Crystal	Symmetry	Case	Functional	Remark	Energy difference ΔE with respect to the C2/m arrangement having 56% dissimilar-atom pairs [meV/atom]
BiSbTe3	C2/m	C2/m order with 67% unlike pairs	DFT-LDA	doubtful: it includes the strain energy of another functional's geometry	1.001